First-principles data

- h-BN, B_N–V_N pair, at the measured lattice, charge 0, spin 1/2, about Cs symmetry, nucleus: B with 2 N at 1.44 to 1.47 Å and 1 B at 1.63 Å, 1.63 Å from the atom with the most spin: DFT-HSE06 ¹¹B nuclear quadrupole coupling eQV_zz/h 4.39 MHz, electric field gradient asymmetry parameter 0.49, spin density integrated over the atom's Voronoi cell 0.059 electrons, PAW-sphere s spin population of the atom -0.001 electrons, l = 1 component of the spin population in the atom's PAW sphere 0.019 electrons